Calculated properties

We ran MACE-MPA-0 (machine-learned potential) on the V_Sc^× defect in trigonal InScN2 [P3m1] (referenced to the elemental phases, 36 atoms per supercell, biaxial ε_∥ = -2% in (0001)) and found that its defect formation energy is 7.1 eV.
We ran RPBE on the (0001) facet of trigonal GaMoSi [P3_212] (6.6 Å thick film) and found that its work function is 4.0 eV.
When the (100) facet of orthorhombic ZrO2 [Pca2_1] (13.1 Å thick film) is calculated with r2SCAN0, the ionization potential is 9.0 eV.
When the (11-20) facet of rhombohedral SnSiGe2 [R3m] (H-capped slab of thickness 6.2 Å) is calculated with WC, the electron affinity is 3.3 eV.
In experiments on Fe0.5Ni0.5 (alloy, Fm-3m), the ordered moment is 2.54 μB (single crystal, for Fe, 300 K, disordered, neutron scattering). We ran RPBE on NiFe [P-6m2] and found that its density of states within about 0.2 eV of the Fermi level is 0.789 states/eV per atom, its mean Fermi velocity is 3.586 10⁵ m/s, its spin polarisation near the Fermi level is -55.17 % and its largest spin moment on one atom is 2.510 μB.
When the V_C^× defect (next to 6 Ta) in trigonal WTa3C2 [P3m1] (24-atom cell, chemical potentials of the pure elements) is calculated with SevenNet-0 (machine-learned potential), the defect formation energy is 2.0 eV.
When the Br_S defect in zinc blende ZnS [F-43m] (site fraction 1/16) is calculated with DFT-LDA (remark: doubtful), the substitution energy is 2.0 eV.
We ran DFT (PBEsol) on Ta substituting for W in WMo3C4 [Imm2] (1 in 4) and found that its density of states within about 0.4 eV of the Fermi level is 0.236 states/eV per atom.
When monoclinic SnHfSr2O6 [C2/m] is calculated with SCAN (remark: doubtful: it includes the strain energy of another functional's geometry), the energy of formation is -3.2 eV per atom.
When Nb substituting for W in WSBr [F-43m] (1 in 8) is calculated with DFT (PBE), the substitution energy is -1.2 eV.
When cubic InAl3P4 [P-43m] is calculated with SevenNet-0 (machine-learned potential), the bulk modulus is 81 GPa.
We ran DFT (PBEsol) on the O_i^× defect in hexagonal Co6NbTa [P-6m2] (24 atoms/cell) and found that its density of states within about 0.4 eV of the Fermi level is 1.024 states/eV per atom.